DFT results

crystal	symmetry	theory	remark	result
monoclinic Rb₈Pt₂As₃P	Cm	r2SCAN	-	crystallographic density Dx 3.983 g/cm3; average nearest-neighbor distance ⟨dNN⟩ 2.997 angstrom; a-axis lattice constant 18.94 angstrom; length of lattice vector b 5.861 angstrom; lattice parameter c 10.15 angstrom; lattice parameter β (conventional cell) 100.3 °
MnCo5Ni4	Pmmm	PBEsol	doubtful	crystallographic density Dx 9.378 g/cm3; average nearest-neighbor distance ⟨dNN⟩ 2.423 angstrom; a-axis lattice constant 2.429 angstrom; length of lattice vector b 3.499 angstrom; lattice parameter c 12.17 angstrom; mean separation ⟨d⟩ between cobalt and its 12 closest neighbors 2.446 angstrom
cubic Mg₄Zr₄Pd₃AuIn₄	P4̄3m	r2SCAN	-	crystallographic density Dx 7.635 g/cm3; average nearest-neighbor distance ⟨dNN⟩ 2.928 angstrom; a-axis lattice constant 6.787 angstrom; mean separation ⟨d⟩ between palladium and its 8 closest neighbors 2.932 angstrom; mean separation ⟨d⟩ between gold and its 8 closest neighbors 2.960 angstrom
monoclinic Sr₂AlTe₄	P2₁/m	r2SCAN	-	crystallographic density Dx 4.944 g/cm3; average nearest-neighbor distance ⟨dNN⟩ 2.822 angstrom; a-axis lattice constant 8.004 angstrom; length of lattice vector b 6.665 angstrom; lattice parameter c 9.390 angstrom; lattice parameter β (conventional cell) 107.1 °
rhombohedral MnSc₂FeO₆	R3̄	r2SCAN	not the ground state	crystallographic density Dx 4.611 g/cm3; average nearest-neighbor distance ⟨dNN⟩ 1.960 angstrom; a-axis lattice constant 5.275 angstrom; lattice parameter c 13.30 angstrom; mean separation ⟨d⟩ between scandium and its 6 closest neighbors 2.154 angstrom
Mg8RuRh3Ir2Au2	Pm	r2SCAN	-	crystallographic density Dx 9.447 g/cm3; average nearest-neighbor distance ⟨dNN⟩ 2.662 angstrom; a-axis lattice constant 7.642 angstrom; length of lattice vector b 4.412 angstrom; lattice parameter c 7.648 angstrom; lattice parameter β (conventional cell) 109.5 °
monoclinic Ta₃V₂S₈	C2/m	r2SCAN	-	crystallographic density Dx 6.259 g/cm3; average nearest-neighbor distance ⟨dNN⟩ 2.423 angstrom; a-axis lattice constant 11.41 angstrom; length of lattice vector b 7.054 angstrom; lattice parameter c 8.158 angstrom; lattice parameter β (conventional cell) 133.3 °
cubic NbMo₂	Fd3̄m	r2SCAN	-	crystallographic density Dx 9.220 g/cm3; average nearest-neighbor distance ⟨dNN⟩ 2.778 angstrom; a-axis lattice constant 7.431 angstrom; mean separation ⟨d⟩ between molybdenum and its 6 closest neighbors 2.627 angstrom
tetragonal Ta₆AuSb	P4̄m2	r2SCAN	-	crystallographic density Dx 16.18 g/cm3; average nearest-neighbor distance ⟨dNN⟩ 2.680 angstrom; a-axis lattice constant 5.246 angstrom; lattice parameter c 10.47 angstrom; mean separation ⟨d⟩ between gold and its 12 closest neighbors 2.925 angstrom
orthorhombic Co₁₀NiPtAl₄	Imm2	PBEsol	-	crystallographic density Dx 8.735 g/cm3; average nearest-neighbor distance ⟨dNN⟩ 2.439 angstrom; a-axis lattice constant 5.016 angstrom; length of lattice vector b 8.151 angstrom; lattice parameter c 8.844 angstrom; mean separation ⟨d⟩ between nickel and its 12 closest neighbors 2.497 angstrom
orthorhombic Mg₂RhIn	Cmcm	r2SCAN	-	crystallographic density Dx 6.266 g/cm3; average nearest-neighbor distance ⟨dNN⟩ 2.821 angstrom; a-axis lattice constant 5.855 angstrom; length of lattice vector b 10.26 angstrom; lattice parameter c 4.702 angstrom; mean separation ⟨d⟩ between rhodium and its 12 closest neighbors 2.905 angstrom
triclinic Ag₅Au₃O₈	P1̄	r2SCAN	-	crystallographic density Dx 8.625 g/cm3; average nearest-neighbor distance ⟨dNN⟩ 2.012 angstrom; a-axis lattice constant 6.618 angstrom; length of lattice vector b 6.700 angstrom; lattice parameter c 6.907 angstrom; mean separation ⟨d⟩ between gold and its 2 closest neighbors 1.998 angstrom
orthorhombic Hf₂TiCu₃Ga₃	Amm2	r2SCAN	-	crystallographic density Dx 9.682 g/cm3; average nearest-neighbor distance ⟨dNN⟩ 2.527 angstrom; a-axis lattice constant 3.879 angstrom; length of lattice vector b 11.05 angstrom; lattice parameter c 6.438 angstrom; mean separation ⟨d⟩ between hafnium and its 15 closest neighbors 2.995 angstrom
tetragonal Ti₄Ag₃AuZn₈	I4/mmm	PBEsol	-	crystallographic density Dx 8.394 g/cm3; average nearest-neighbor distance ⟨dNN⟩ 2.759 angstrom; a-axis lattice constant 7.961 angstrom; lattice parameter c 7.710 angstrom; mean separation ⟨d⟩ between gold and its 12 closest neighbors 2.785 angstrom; mean separation ⟨d⟩ between silver and its 12 closest neighbors 2.786 angstrom
tetragonal Co₃Si	I4/mmm	PBEsol	-	crystallographic density Dx 8.145 g/cm3; average nearest-neighbor distance ⟨dNN⟩ 2.385 angstrom; mean separation ⟨d⟩ between cobalt and its 8 closest neighbors 2.385 angstrom
monoclinic Ga₂TeSe	P2/m	HSE06+D3	-	crystallographic density Dx 5.099 g/cm3; average nearest-neighbor distance ⟨dNN⟩ 2.496 angstrom; a-axis lattice constant 6.786 angstrom; length of lattice vector b 3.940 angstrom; lattice parameter c 8.663 angstrom; lattice parameter β (conventional cell) 103.3 °